{"formula": "Au4In5Ga3", "sg": "No. 215", "xc": "DFT (r2SCAN)", "ΔEf [eV atom⁻¹]": -0.24}
{"formula": "Sr2H3I", "sg": "No. 164", "case": "+2% [1-100] uniaxial strain, lateral dimensions fixed", "xc": "DFT (PBE)", "directionally averaged hole effective mass (harmonic mean) [m_e]": 0.339, "ΔE vs. the undeformed cell [meV atom⁻¹]": 1.383, "uniaxial tensile stress (negative in compression) [GPa]": 1.168}
{"formula": "Hg2SnSe2Te", "sg": "No. 44", "xc": "DFT (PBE)", "mean density of states in a window of roughly ±0.2 eV centred on EF [states/eV per atom]": 0.303}
{"formula": "PbCaSn2O6", "sg": "No. 121", "xc": "SCAN", "remark": "doubtful", "directionally averaged hole effective mass (harmonic mean) [m_e]": 1.306}
{"formula": "CoNiSn", "sg": "P3m1", "xc": "DFT (LDA)", "remark": "doubtful: it includes the strain energy of another functional's geometry", "ΔEf [eV atom⁻¹]": -0.07}
{"formula": "RuNiCu2", "sg": "No. 8", "xc": "DFT (LDA)", "total magnetic moment per atom [μB/atom]": 0.00}
{"formula": "CSi3O8", "sg": "No. 156", "xc": "revTPSS", "calculated direct band gap [eV]": 5.321}
{"formula": "TaWMoC3", "sg": "No. 156", "xc": "DFT (PBEsol)", "ΔEf [eV atom⁻¹]": -0.15}
{"formula": "CdMnPI", "sg": "No. 8", "case": "(001) in-plane biaxial strain of -1%", "xc": "optB86b-vdW", "mean density of states in a window of roughly ±0.4 eV centred on EF [states/eV per atom]": 0.404, "maximum local spin moment [μB]": 3.246}
{"formula": "Pb2AlNbO6", "sg": "No. 123", "case": "(001) in-plane biaxial strain of +2%", "xc": "DFT (PBEsol)", "calculated direct band gap [eV]": 0.658}
{"formula": "CaGaGeH", "sg": "No. 156", "case": "(0001) in-plane biaxial strain of +1%", "xc": "DFT (r2SCAN)", "electron effective mass m* [m_e]": 0.27}
{"formula": "Mg4SeTe3", "sg": "No. 156", "case": "(0001) in-plane biaxial strain of +0.75%", "xc": "PET-OMat-S (machine-learned potential)", "ΔE vs. the undeformed cell [meV atom⁻¹]": 0.672, "mean in-plane stress σ∥ (positive = tensile) [GPa]": 0.441}
{"formula": "Li2Mn3F8", "sg": "No. 166", "xc": "LDA (VWN)", "total magnetic moment per atom [μB/atom]": 1.15}
{"formula": "AlGaHfMoO8", "sg": "Cm", "case": "+2.4% biaxial strain in the (010) plane", "xc": "GLLB-SC", "remark": "doubtful", "directionally averaged hole effective mass (harmonic mean) [m_e]": 7.144}
{"formula": "yttrium orthoaluminate (YAlO3)", "sg": "No. 74", "xc": "HSE06@PBE", "calculated bandgap energy [eV]": 6.24}
{"formula": "LaLuAl2O6", "sg": "No. 121", "xc": "DFT (PBEsol)", "calculated bandgap energy [eV]": 3.80}